Computed values

formula  space group  system  functional  ⁷³Ge quadrupolar coupling constant [MHz]  Voronoi spin population of the atom [electrons]
rutile GeO2  No. 136  iridium substitutional on germanium (Ir_{Ge}), charge +1, spin 1, about D2h symmetry, nucleus: Ge with 6 O at 1.87 to 1.95 Å, 3.47 Å from the atom with the most spin, mean of 4 alike  r²SCAN on HSE06 geometries  17.8  -0.001